## V_O near the HfO2/GaN(0001) interface, 3.0 Å from the Ga-face GaN (0001) interface (interface 1) into the amorphous HfO2, bonded to 3 Hf
HSE06 results
remark: one site in one model; one charge is only metastable; the glass itself may hold the carrier; the defect moves or rebonds away from this site; a lower structure may be missing; this method missed its lab check
energy of the +2/0 transition level relative to the valence-band edge of GaN: 3.89 eV
E_CBM(GaN) − ε(+2/0): -0.67 eV
trap energy ET − EV for the +2/0 transition, with respect to the a-HfO2 valence band: 4.79 eV
E_CBM(a-HfO2) − ε(+2/0): 0.77 eV

## gallium zinc oxide (amorphous, 2 Ga per 1 Zn), Ga atom (bonded to 4 O; 2.94 Å from the defect) at interstitial H (charge -1; as a hydroxyl; nearest metals Ga at 2.4 Å, Zn at 2.5 Å, Zn at 2.6 Å, Zn at 2.6 Å and Ga at 2.7 Å)
r2SCAN results
remark: such values missed their lab check; a learned potential made the glass; metals trap two of the electrons; includes a lasting rearrangement of the glass
C_Q(⁷¹Ga): 15.3 MHz
η (EFG): 0.76